WGaS4 in C2/m; HSE12s; theoretical E_gap 0.49 eV
BaPt2Au3 in Cmmm; HSE12s; theoretical E_gap 0.00 eV
In4PAsSb2 in P3m1; TASK; theoretical E_gap 0.00 eV
InAl3Ga2N6 in Cm; HSE06 hybrid DFT; theoretical E_gap 3.73 eV
Hf2Ti2CN3 in P-3m1, on the lattice of Hf2Zr2CN3; PBEsol+DMFT; theoretical E_gap 0.00 eV
Al4AsSe3 in I4/mmm; HSE06 hybrid DFT; theoretical E_gap 0.00 eV
Hf3In2Al in P4/mmm; r2SCAN meta-GGA; theoretical E_gap 0.00 eV
NaPbSeI in R3m; HSE06 hybrid DFT; theoretical E_gap 2.63 eV
Ir3Pb2Al in P4/mmm; HSE06 hybrid DFT; theoretical E_gap 0.00 eV
GePb5C2 in P3m1; HSE06 hybrid DFT; theoretical E_gap 0.00 eV
MoVTe4 in P-6m2; HSE06 hybrid DFT; theoretical E_gap 0.55 eV
Ca2LaTaO6 in R-3; DD-RSH-CAM+SOC; theoretical E_gap 6.69 eV